With r2SCAN+rVV10, we obtain for orthorhombic antipolar Hf₀.₅Zr₀.₅O₂ (space group No. 61, Pbca) containing lanthanum on 6.25% and tungsten on 3.12% of its cation sites (zero external stress, random alloy modelled by one Zr₁₅Hf₁₄La₂WO₆₄ SQS) (remark: not checked against measurements) a relative energy with respect to the ferroelectric Pca2_1 phase of -16.6 meV per formula unit.